formula	space group	method	remark	total magnetic moment per atom [μB per atom]
Sc2PdSi2	P4/mbm	r²SCAN	-	0.00
KBaCuMn2S4	Cmme	r²SCAN	-	0.00
Th(PO4)F	Pnma, no. 62	r²SCAN	-	0.00
La2Fe3Co4	R-3m, no. 166	PBE	-	1.29
ScBC	P63/mmc	PBE	-	0.00
BiSbS3	Pnma, no. 62	r2SCAN+D3	-	0.00
Li2Mn(O2)3	R-3, no. 148	r2SCAN+U	-	0.00
H3B7O6S3	R3, no. 146	PBE	-	0.00
Y6CoTe2	Amm2, no. 38	r²SCAN	-	0.00
Tb2PtAuZn2	Pmc21, no. 26	PBE	4f moments left out	0.00
bismuth oxide	Iba2, no. 45	r2SCAN+rVV10	-	0.00
Sc8Ru3Rh4	Pm-3m, no. 221	r²SCAN	-	0.00